Crystal  Symmetry  Case  Theory  Remark  Result
orthorhombic Mg3Pt2Zr (1 1 0)  Pmc21  11.2 Å thick layer  HSE06  -  N(E) within ~0.2 eV of EF 0.459 states/eV per atom
hexagonal OSc3  P6322  -  r2SCAN  -  N(E) within ~0.2 eV of EF 1.263 states/eV per atom
orthorhombic In2Mg5Sr (0 1 0)  Immm  8.7 Å thick layer  r2SCAN  doubtful  N(E) within ~0.2 eV of EF 0.485 states/eV per atom
Cu2SnTe3  Imm2  (010) surface, 19.3 Å film  r2SCAN  -  N(E) within ~0.2 eV of EF 0.078 states/eV per atom
Al4NiSc2Si2  -  (001)-oriented film, with a thickness of about 9 Å, orientation given in the ordered crystal's own axes  PBEsol  -  N(E) within ~0.2 eV of EF 0.641 states/eV per atom
orthorhombic Ir2SiZr (0 0 1)  Cmcm  3.4 Å thick layer  vdW-DF  -  N(E) within ~0.2 eV of EF 1.572 states/eV per atom
monoclinic AgF4Mg (0 0 1)  P21/c  13.5 Å thick layer  TASK  -  N(E) within ~0.2 eV of EF 0.584 states/eV per atom
tetragonal Cr3Mo4 (1 0 0)  I4/mmm  6.0 Å thick layer  r²SCAN+rVV10  -  N(E) within ~0.2 eV of EF 1.168 states/eV per atom
NbTe5  Cmcm  sheet, 1 layer  SCAN+rVV10  -  N(E) within ~0.2 eV of EF 0.391 states/eV per atom
Ti2MoPd  Fm-3m  (110) surface, 11.0 Å film  r²SCAN+SOC  -  N(E) within ~0.2 eV of EF 0.714 states/eV per atom
TaPtSe2Te2  Pm  sheet, 1 layer  LDA  doubtful: the average over energy may be far from the value at the Fermi level itself, and can even change the other way  N(E) within ~0.2 eV of EF 0.597 states/eV per atom
SrSb2  P21/m  (010) surface, 13.0 Å film  WC  -  N(E) within ~0.2 eV of EF 0.350 states/eV per atom
tetragonal Cu4Y (0 0 1)  I4/mmm  8.9 Å thick layer  BEEF-vdW  -  N(E) within ~0.2 eV of EF 0.566 states/eV per atom
tetragonal GePtRu3Si3 (1 1 0)  P4mm  8.5 Å thick layer  r2SCAN  doubtful  N(E) within ~0.2 eV of EF 0.357 states/eV per atom
rhombohedral Ta5W2  R-3m  -  BEEF-vdW  -  N(E) within ~0.2 eV of EF 0.972 states/eV per atom
Sr2Pd2Ga  C2/c  -  HSE06  -  N(E) within ~0.2 eV of EF 0.252 states/eV per atom
LaPtAuSi2  P4/nmm  (100) surface, 10.8 Å film  r2SCAN  -  N(E) within ~0.2 eV of EF 0.465 states/eV per atom
hexagonal Ga2Gd (11-20)  P6/mmm  6.3 Å thick layer  PBEsol+SOC  -  N(E) within ~0.2 eV of EF 0.998 states/eV per atom; maximum site-projected spin moment 6.806 μ_B; largest orbital moment magnitude on any atom 0.129 μ_B
monoclinic CoIr2Ru  Cm  -  HSE06  -  N(E) within ~0.2 eV of EF 0.515 states/eV per atom; spin polarization near the Fermi level -7.55 %; maximum site-projected spin moment 2.384 μ_B
rhombohedral MgPd4Sn2Y (11-20)  R-3m  9.2 Å thick layer  PBEsol  doubtful  N(E) within ~0.2 eV of EF 0.501 states/eV per atom
tetragonal NiRhVZn  P4mm  -  SCAN+rVV10  -  N(E) within ~0.2 eV of EF 0.911 states/eV per atom; Fermi-surface average of vF 2.981 10⁵ m/s
Hf2Nb2CN3  P2/m  (110) surface, 8.0 Å film  r2SCAN  -  N(E) within ~0.2 eV of EF 0.347 states/eV per atom
BaLaAu2Sn2  P-3m1  (11-20) surface, 9.6 Å film  PBEsol  -  N(E) within ~0.2 eV of EF 0.666 states/eV per atom
orthorhombic CNY4 (1 1 0)  Imma  10.0 Å thick layer  r2SCAN  -  N(E) within ~0.2 eV of EF 0.734 states/eV per atom